Calculated properties

Ca$_{26}$MgO$_{27}$ in Fm$\bar{3}$m, no. 225 (temperature: 300, doping: 20) was studied in a constant relaxation time in r2SCAN, where its S (n-type, 10²⁰ cm⁻³, 300 K, constant τ) equals -155 μV K⁻¹ and its p-type Seebeck coefficient S (CRTA, p = 10²⁰ cm⁻³, T = 300 K) equals 262 μV K⁻¹.